Simulation summary

PBEsol predicts that monoclinic Rh2Co3Ni in C2/m, #12 (remark: without LO-TO splitting) has a highest-frequency Γ mode without LO–TO splitting of 279 cm^-1.
ωB97X predicts that tetragonal silver aluminium selenide (AgAlSe2) in P-4m2, #115 has a calculated direct gap Eg,dir of 6.290 eV. Measurements on AgAlSe2 (chalcopyrite, I-42d) find a band gap of 2.55 eV.
DD-r²SCANH+SOC predicts that rhombohedral Sr3Ca3GeS8 in R-3m, #166 has a calculated direct gap Eg,dir of 2.117 eV.
PBEsol gives rhombohedral Mg2YNbO6 in R3, #146 an average volume per atom of 12 Å³/atom.
PET-MAD-S 1.6 (machine-learned potential) predicts that CdGaPSe in R3m has a modulus of rigidity (Hill average) of 30.52 GPa, a Hill Young's modulus EH of 78.62 GPa, an elastic stiffness constant C11 of 103.4 GPa, an elastic stiffness constant C12 of 36.47 GPa, an elastic stiffness constant C13 of 37.04 GPa and an elastic stiffness constant C33 of 132.1 GPa.
PBEsol predicts that Ca2AgSn in P4/mmm has a DOS within ~0.2 eV of EF of 0.438 states/eV per atom, a modulus of rigidity (Hill average) of 24.23 GPa, a Hill Young's modulus EH of 61.26 GPa, an elastic stiffness constant C11 of 66.25 GPa, an elastic stiffness constant C12 of 24.45 GPa and an elastic stiffness constant C13 of 35.32 GPa.
EV93 gives orthorhombic CsAuMgTe2 in Cmme, #67 ((010)-plane biaxial strain: +3%, cell clamped out of plane) a calculated energy gap of 2.6 eV.
SevenNet-l3i5+D3(BJ) (machine-learned potential) gives rhombohedral CaBi2S4 in R-3m, #166 a formation energy of -1.0 eV atom⁻¹.
PBEsol predicts that monoclinic Ca4Au2BiP in P2/m, #10 has a calculated energy gap of 0.0 eV.
PBEsol predicts that Ti2Pt in I4/mmm (remark: without LO-TO splitting) has a highest-frequency Γ mode without LO–TO splitting of 327 cm^-1.
r2SCAN gives tetragonal tantalum tetratelluride (TaTe4) in P4/mcc, #124 (+1.6% strain along [001], no Poisson relaxation) an E(ε) − E(0) of 2.414 meV per atom and a stress along the uniaxial loading direction (positive for tension) of 1.558 GPa.
r2SCAN predicts that rhombohedral Zr2Mo3Ir in R-3m, #166 (strained +1.5% in shear between [11-20] and [1-100]) has an average nearest-neighbor distance of 2.759 Å, a minimum first-shell distance around Zr of 3.032 Å and a d_max from Zr to its first coordination shell of 3.455 Å.
PBEsol gives tetragonal NbW5V2 in I4/mmm, #139 (remark: without LO-TO splitting) a highest-frequency Γ mode without LO–TO splitting of 295 cm^-1.
rVV10 gives trigonal Ti2SSe2Te in P3m1, #156 a DOS within ~0.2 eV of EF of 0.412 states/eV per atom, a modulus of rigidity (Hill average) of 20.85 GPa, a Hill Young's modulus EH of 52.53 GPa, an elastic stiffness constant C11 of 99.08 GPa, an elastic stiffness constant C12 of 26.50 GPa and an elastic stiffness constant C13 of 15.50 GPa.
HSE06 gives orthorhombic hafnium disulphide (HfS2) in Pbca, #61 a calculated direct gap Eg,dir of 2.124 eV.
mBEEF predicts that cubic TaFeAuAl in F-43m, #216 (remark: not the ground state) has a DOS within ~0.2 eV of EF of 0.488 states/eV per atom, a Fermi velocity averaged over the Fermi surface of 4.492 10⁵ m/s, a spin polarization around the Fermi energy of -44.09 % and a largest on-site spin moment of 1.986 Bohr magnetons.
r²SCAN+D3(BJ) predicts that monoclinic Hg3SbAs2P3 in Cm, #8 has a compression modulus of 26 GPa.
HSE06 predicts that InS in Pnnm (-3.6% biaxial strain in the (100) plane) (remark: doubtful: the result may owe much to the strain of another method's geometry) has a calculated energy gap of 2.8 eV. Experiment gives unstrained InS (β, orthorhombic, Pnnm) a band gap of 2.07 eV (indirect).
PBEsol gives Hg3Se2Te in P3m1 a compression modulus of 48 GPa.
LDA predicts that Sr3Cu2AgAs3 in R32 (remark: doubtful: it includes the strain energy of another functional's geometry) has a ΔE_mix vs. P-6m2 SrCuAs and P-6m2 SrAgAs of 0.400 meV per atom.
SevenNet-l3i5 (machine-learned potential) gives rhombohedral Hf2GaC in R-3m, #166 (+1.5% [11-20] uniaxial strain) an average volume per atom of 17 Å³/atom.
EAM (force field) predicts that tetragonal AgPd in P4/nmm, #129 (superlattice, 2/2 stacking) has an average volume per atom of 16 Å³/atom.
LDA predicts that GeTiO4 in P2/c (on the lattice of GeSiO4) has a calculated energy gap of 2.6 eV.
LDA (VWN) predicts that hexagonal AgCu2Ga in P-6m2, #187 (keeping the AgCu2Al lattice) has a DOS within ~0.2 eV of EF of 0.224 states/eV per atom and a Fermi velocity averaged over the Fermi surface of 9.910 10⁵ m/s.
r2SCAN gives orthorhombic Cd3Zn2Te5 in Imm2, #44 (remark: without LO-TO splitting) a highest-frequency Γ mode without LO–TO splitting of 177 cm^-1.
r2SCAN predicts that BeZnCd4S6 in Cm has a lattice parameter a of 6.895 Å, a cell parameter along the b axis of 11.93 Å, a lattice constant c of 6.449 Å, a ρ of 4.484 g/cm^3, an average nearest-neighbor distance of 2.316 Å and an angle between the a and c axes of the conventional cell of 90.03 degrees.
r²SCAN-L predicts that tetragonal Ti2WIn in P4/mmm, #123 has a formation energy of -0.2 eV atom⁻¹.
PBEsol predicts that BaAgAuS2 in Cmme has a compression modulus of 62 GPa.
HSE06+D3(BJ) gives orthorhombic ZnBiBr in Cmcm, #63 an average volume per atom of 30 Å³/atom.
WC gives Hf3RuCN3 in Pm-3m (on the lattice of Hf3ZrCN3) a DOS within ~0.2 eV of EF of 0.435 states/eV per atom and a largest on-site spin moment of 0.000 Bohr magnetons.
PBEsol+U predicts that tetragonal TmBi2O4Br in P4/mmm, #123 ((001)-plane biaxial strain: +0.75%) has a total magnetic moment per atom of 0.2 μB/atom.
r2SCAN predicts that trigonal PbAg2S2 in P-3m1, #164 has an effective mass of electrons of 0.19 m₀.